Computed values

When HCOOH adsorbed on Ir(211) precovered with 9.1 CO per nm² (1.09 nm² cell) is calculated with r2SCAN+rVV10//rev-vdW-DF2 (remark: the same calculation in rev-vdW-DF2 missed its lab check on clean surfaces), the adsorption energy, with more negative values meaning stronger binding is -0.89 eV and the ΔE_ads relative to the clean surface (positive = weaker adsorption) is 0.46 eV.
When Ru(CH2CHCHCH2)(PhEt) adsorbed on Ru(0001) precovered with 7.5 O per nm² (1.59 nm² cell, PhEt: ethylbenzene) is calculated with RPBE//rev-vdW-DF2 (remark: the same calculation in rev-vdW-DF2 missed its lab check on clean surfaces; an adsorbate's ring lies on the surface, and has nearly left its metal; an adsorbed state may be short-lived), the adsorption energy, with more negative values meaning stronger binding is 0.69 eV.
We ran r2SCAN+rVV10 on SiH2Cl2/GaN(10-10)-(OH,H) with one OH on every top Ga and one H on every top N (undissociated, 1.01 molecules/nm²) (remark: not checked against measurements; at best metastable, as a reacted form is lower in r2SCAN+rVV10) and found that its Ead (negative values indicate attraction to the surface) is -0.85 eV.